Computed values

Compound  Case  Theory  Remark  Result
Al(N(CH3)2)2F adsorbed on Al-terminated Al3Ta(110)  -  r²SCAN+rVV10//rev-vdW-DF2  the same calculation in rev-vdW-DF2 missed its lab check on binding energies  harmonic free energy of adsorption at 10 Pa (200 °C) -1.79 eV; harmonic free energy of adsorption at 10 Pa (300 °C) -1.47 eV; harmonic free energy of adsorption at 10 Pa (400 °C) -1.15 eV
Si(110), with one H on each top Si atom  etch step (*Si)SiF3 + HF(g) + HF(g) → *SiH + HF(g) + SiF4(g) (HF breaking the last Si-Si back bond, with a second HF as the proton's relay; once the site has reacted with 2 HF), 1.25 nm² cell  HSE06-D3(BJ)//r²SCAN+rVV10 with a ωB97M-V cluster correction  r2SCAN+rVV10 missed its lab check on barriers  activation barrier (from the adsorbed state) 2.04 eV; transition-state energy (relative to the separated reactants) 1.49 eV
Pt diffusion within the Σ5 symmetric tilt grain boundary with (310) boundary plane and [001] tilt axis in fcc Cu  -  RPBE  the same calculation in r2SCAN missed its lab check  migration barrier of the pair of substitutional Pt and a vacancy on Cu sites (along [001]) 0.72 eV; migration barrier of the pair of substitutional Pt and a vacancy on Cu sites (along [1-30]) 0.84 eV; migration barrier of the Pt interstitial or interstitialcy (along [001]) 0.78 eV; migration barrier of the Pt interstitial or interstitialcy (along [1-30]) 0.92 eV
Langmuir–Hinshelwood step CoCl2* + BH2* → CoCl* + BH2Cl* on Co(0001)  -  optB88-vdW//rev-vdW-DF2  the same calculation in rev-vdW-DF2 missed its lab check; the saddle is only one stage's, and another may be higher; DFT didn't follow the whole path  activation barrier from the separately adsorbed reactants 0.54 eV